At the MACE-MPA-0+D3(BJ) (machine-learned potential) level, Be2Cd3STe4 (Imm2, #44) (at 8 GPa) shows an average volume per atom of 23.8 Å^3/atom.

According to r2SCAN meta-GGA, O3SiZn (Amm2, #38) has a lowest optical-branch frequency at the BZ center (negative for an imaginary mode) of 77.30 1/cm, an average κ_L at 300 K of 9.513 W/mK and a lattice thermal conductivity (κ_xx + κ_yy + κ_zz)/3 at 300 K with one isotope per element of 9.622 W/mK.

At the DFT (PBEsol) level, the Ca-Rh-Ni-Ga compound CaRhNiGa2 (I-4m2, #119) shows an isotropic Poisson ratio (VRH) of 0.325, an isotropic aggregate V_P of 4.713 km/s, a transverse acoustic velocity v_T in polycrystalline form of 2.400 km/s and a θ_D from the mean sound velocity of 311.6 K.

At the DFT-LDA level, the Cu-Ag compound CuAg3 (P-6m2, #187) shows an average volume per atom of 14.9 Å^3/atom.

According to DFT (PBEsol), AlPSeZn (R3m, #160) (ε_biax = +2.4% in the (0001) plane) has an average volume per atom of 22.0 Å^3/atom.

At the rVV10+U level, ErPtBi (F-43m) shows a net magnetic moment μ of 1.01 μB/atom.

At the r2SCAN+SOC level, cobalt platinum hydride (CoPtH6) (R-3, #148) shows a net magnetic moment μ of 0.12 μB/atom.

According to DFT (PBEsol), TiCo2Ga (Fm-3m) has a lowest optical-branch frequency at the BZ center (negative for an imaginary mode) of 220.6 1/cm.

According to PBEsol on HSE06 bands + SOC, gallium aluminum phosphide (GaAlP2) (P3m1, #156) has a basal-plane hole mobility at 300 K of 194.7 cm² V⁻¹ s⁻¹, a hole mobility μ_h along [001] at 300 K of 119.7 cm² V⁻¹ s⁻¹, a hole mobility along the stress direction at 300 K of 194.7 cm² V⁻¹ s⁻¹ and a 300 K mobility of holes averaged over directions perpendicular to the stress of 157.2 cm² V⁻¹ s⁻¹.

At the AM05 level, the Ag-Ru compound AgRu7 (P4/mmm, #123) shows an average volume per atom of 13.6 Å^3/atom.

At the HSE06 hybrid DFT level, magnesium mercury oxide (MgHgO2) (R-3m, #166) (at 4 GPa) shows an a-axis lattice constant of 3.161 Å, a length of lattice vector c of 17.99 Å, a theoretical density of 8.220 g/cm³, a mean distance to the closest neighbouring atom of 2.003 Å and a ΔV/V of -3.835 %.

At the PBEsol+DMFT level, titanium aluminum silicide (TiAl2Si) (I4/mmm, #139) (keeping the ZrAl2Si lattice) shows a calculated bandgap energy of 0.00 eV.